According to r²SCAN, F diffusion along the bcc Mo Σ3[1-10](111) STGB (remark: this method missed its lab check) has a F_i migration barrier, [1-10] direction of 0.81 eV and a F_i migration barrier, [11-2] direction of 0.81 eV.